Within HSE06-D3(BJ)//r²SCAN+rVV10, the etch step (*NH)(*O)2SiF + HCl(g) → (*NH)(*O)SiClF + *OH (HCl breaking the Si-O back bond; NH in place of one of the site's O neighbours) on α-cristobalite SiO2(101) with 4.9 single silanols per nm² (1.63 nm² cell) (remark: not checked against measurements) is found to have an adsorption energy before reaction (negative if bound) of -0.35 eV, a reaction energy (from the separated reactants to the product) of 0.78 eV and a reaction energy (from the separated reactants to the product, at the best site found) of 0.14 eV.